First-principles data

formula & case & theory & remark & ΔG at 25 °C [kJ mol⁻¹] \\
\hline
the aqueous reaction HBr + Zn(OH)(SH)(H2O)2 → H2S + ZnBr(OH)(H2O)2 & undissociated molecules at 1 mol/L in pure water, no explicit solvent & DLPNO-CCSD(T)/CBS//B3LYP-D4 plus ωB97M-V/SMD solvation & checked against only a few measurements & -69.6 \\
reaction of HOCl with GeH2(OH)(SiH3) in water to give HCl and GeH2(OH)(OSiH3) & 1 mol dm⁻³ in pure water, undissociated forms, no explicit solvent & r²SCAN-D4/SMD//B3LYP-D4 & checked against only a few measurements & -360.7 \\